crystal & symmetry & case & functional & remark & result \\
\hline
MoWP2I2 & P-6m2 & - & LDA & - & density of states within about 0.2 eV of the Fermi energy 0.655 states/eV per atom \\
NbW2C3 & P-6m2 & P3m1 order with 33% unlike pairs & PW91 & - & calculated energy gap 0.00 eV \\
ZnAgLaAs$_{2}$ & P3m1, No. 156 & strained +3.6% in shear between [1$\bar{1}$00] and [0001] & GGA-PBEsol & without LO-TO splitting & highest optical phonon frequency at Γ 200 cm⁻¹ \\
GaP & R$\bar{3}$m, No. 166 & - & GGA-PBEsol & - & lowest Γ-point phonon frequency excluding acoustic modes (imaginary reported as negative) 69.48 cm⁻¹ \\
NbTi$_{3}$ZrN$_{5}$ & I4mm, No. 107 & (001) in-plane biaxial strain of +1.5% & PW91 & - & density of states within about 0.2 eV of the Fermi energy 0.446 states/eV per atom \\
Cd2SSe & R3m & +1.5% biaxial strain in the (0001) plane & SevenNet-0+D3(BJ) (machine-learned potential) & - & average volume per atom 27.3 Å³/atom \\
FeSnGe & Ima2, No. 46 & ferromagnetic (110) planes stacked antiferromagnetically & r²SCAN & doubtful: it includes the strain energy of another functional's geometry & E − E$_{FM}$ (reference started ferromagnetic) 153.9 meV per Fe atom \\
InH$_{2}$F & P4/mmm, No. 123 & (001) in-plane biaxial strain of -1.5% & PET-MAD-S 1.6 (machine-learned potential) & - & average volume per atom 14.6 Å³/atom \\